Calculated properties

When Y3BS6 [Cmc21] is calculated with DFT (r2SCAN), the minimum B–S interatomic distance is 1.95 Å and the minimum Y–S interatomic distance is 2.64 Å.

When Ga7Pd4La3 [C2/m, #12] is calculated with DFT (r2SCAN), the minimum Pd–Ga interatomic distance is 2.50 Å, the minimum La–Pd interatomic distance is 2.94 Å and the minimum La–Ga interatomic distance is 3.12 Å.

When cubic Laves phase Mg2Pr is calculated with DFT (r2SCAN), the NN Mg–Mg separation is 3.08 Å and the minimum Pr–Mg interatomic distance is 3.61 Å.

When ScCuTlBr6 [C2, #5] is calculated with r2SCAN+rVV10, the minimum Cu–Br interatomic distance is 2.41 Å, the minimum Sc–Br interatomic distance is 2.60 Å and the minimum Tl–Br interatomic distance is 3.19 Å.